At the PBEsol on HSE06 geometries level, the H<sub>i</sub>-Y<sub>Hf</sub> associate in o-HfO<sub>2</sub> [Pca2<sub>1</sub>] (charge -1, spin 1/2, about C1 symmetry, nucleus: Hf with 7 O at 2.01 to 2.27 Å and 1 H at 2.18 Å, 2.18 Å from the atom with the most spin) (remark: this charge is never the stable one; the electron may be partly the host's own; the isotropic part lacks core polarization) shows a ¹⁷⁷Hf isotropic hyperfine parameter a<sub>iso</sub> of 19.6 MHz and a ¹⁷⁷Hf dipolar HFC A<sub>dip</sub> (A∥ = A<sub>iso</sub> + 2A_dip) of 8.10 MHz.